First-principles data

formula; symmetry; functional; remark; result
SrSiN2; #64; r2SCAN meta-GGA; elastically unstable; volumetric mass density 4.35 g/cm³
CaGa2(SeO3)4; #2; r2SCAN meta-GGA; -; energy separation between the two highest valence bands 0.00 eV
BaLaCuO4; #107; r2SCAN shifted to the HSE06 gap; -; "calculated E_onset − E_g 0.02 eV; photon energy hν at the 10 per micron onset of direct absorption 2.17 eV; direct optical absorption coefficient α at λ = 589 nm 8.7 per μm; η_max of an ideal 0.5 μm thick solar cell (direct transitions only) 23.9 %"
Sc4NiPt2; #166; r2SCAN meta-GGA; -; "average QTAIM atomic volume of Sc 11.4 Å3; average QTAIM atomic volume of Ni 18.7 Å3; average QTAIM atomic volume of Pt 34.2 Å3"
La3Ga5TaO14; #150; r2SCAN meta-GGA; -; "mean Bader charge on lanthanum atoms 2.23 e; mean Bader charge on gallium atoms 1.89 e; mean Bader charge on tantalum atoms 2.79 e; mean Bader charge on oxygen atoms -1.35 e"
BaLaCuSi3; #69; r2SCAN meta-GGA; -; "position of the reflectivity dip 540 nm; reflectance at the dip minimum 42 %"
C6H7ClN2O2; #2; r2SCAN+rVV10; -; "number of 2p electrons per nitrogen atom in filled states 3.6; occupied N 2p band center relative to the valence band maximum -5.79 eV; number of 3p electrons per chlorine atom in filled states 5.7; occupied Cl 3p band center relative to the valence band maximum -1.03 eV"
Li3AgO3; P42/mnm; r2SCAN meta-GGA; -; conduction-band effective mass 1.50 m₀
Li4TlSbO6; #5; r2SCAN meta-GGA; -; "number of 6s electrons per thallium atom in filled states 0.8; occupied Tl 6s band center relative to the valence band maximum -5.36 eV; number of 6p electrons per thallium atom in filled states 0.8; occupied Tl 6p band center relative to the valence band maximum -2.92 eV; number of 5s electrons per antimony atom in filled states 0.7; occupied Sb 5s band center relative to the valence band maximum -7.17 eV"
Ba2TiS4; #14; r2SCAN+rVV10; -; bulk modulus B_0 39 GPa
La3Ni2Si2; #71; r2SCAN meta-GGA; -; "average QTAIM atomic volume of La 24.1 Å3; average QTAIM atomic volume of Ni 18.4 Å3; average QTAIM atomic volume of Si 26.3 Å3"
CsAsO3; #14; HSE06 hybrid DFT; -; "calculated minimum direct energy gap 5.61 eV; bandgap calculated with spin–orbit coupling (SOC) 5.53 eV"
YIrCu4; #216; r2SCAN meta-GGA; -; "bare plasma frequency ω_pl 3.42 eV; rms band velocity at the Fermi level 3.01 ×10⁵ m/s; bulk resistivity × electron mean free path 14.7 ×10⁻¹⁶ Ω m²"
UNi4Al; F-43m; r2SCAN meta-GGA; -; "net magnetization 0.074 T; P(E_F) -2 %"
BaLaSe2F; P4/nmm; r2SCAN+rVV10; -; volume 28 Å3/atom
Sr2SnSe2S2; #11; r2SCAN+rVV10; -; "mean Bader charge on strontium atoms 1.56 e; mean Bader charge on tin atoms 1.38 e; mean Bader charge on selenium atoms -1.06 e; mean Bader charge on sulfur atoms -1.19 e"
ordered Hg0.5Cd0.5Te; #31; HSE06 hybrid DFT; -; "calculated minimum direct energy gap 0.72 eV; bandgap calculated with spin–orbit coupling (SOC) 0.43 eV; calculated min. direct gap (incl. SOC) 0.43 eV"
Ca4Ru6O19; #197; r2SCAN meta-GGA; -; "electric field gradient V_zz at Ca -1.98 ×10²¹ V/m²; quadrupole asymmetry parameter for calcium 0.05; Ca NQCC (absolute value) 1.96 MHz; highest ν_NQR(Ca) 0.419 MHz; electric field gradient V_zz at Ru -4.93 ×10²¹ V/m²; quadrupole asymmetry parameter for ruthenium 0.20"
Mg3Te2Se; #9; r2SCAN+rVV10 shifted to the HSE06 gap; -; "long-wavelength limit of the optical refractive index n_∞ 2.23; electronic dielectric constant 4.97; refractive index at a wavelength of 589 nm 2.35; long-wavelength birefringence 0.002; Δn(589 nm) 0.001; Abbe number 14"
Co6AgP4; #187; r2SCAN meta-GGA; -; "elastic stiffness constant C11 367 GPa; elastic stiffness constant C12 142 GPa; elastic stiffness constant C13 157 GPa; elastic stiffness constant C33 330 GPa; elastic stiffness constant C44 101 GPa"
Ba2Ir2In; #15; r2SCAN meta-GGA; -; "unscreened Drude plasma frequency ħω_p 2.60 eV; unscreened plasma energy (minimum over polarisation directions) 1.90 eV; ħω of the lowest plasmon 10.75 eV; percentage of solar radiation absorbed by an opaque slab 52 %; VLT (10 nm film) 27 %; hyperbolic spectral bandwidth Δ(ħω) 0.00 eV"
Ba6As3O2; #139; r2SCAN+rVV10; -; "number of 2p electrons per oxygen atom in filled states 5.3; occupied O 2p band centre relative to E_F -2.17 eV"
CaHf2TeO8; #65; r2SCAN meta-GGA; -; "elastic stiffness constant C11 436 GPa; elastic stiffness constant C12 18.5 GPa; elastic stiffness constant C13 137 GPa; elastic stiffness constant C22 366 GPa; elastic stiffness constant C23 108 GPa; elastic stiffness constant C33 385 GPa"
Ru2Si; #8; r2SCAN meta-GGA; -; "reflectivity for light of wavelength 450 nm 55 %; reflectivity for light of wavelength 550 nm 54 %; reflectivity for light of wavelength 633 nm 59 %; reflectivity for light of wavelength 650 nm 60 %"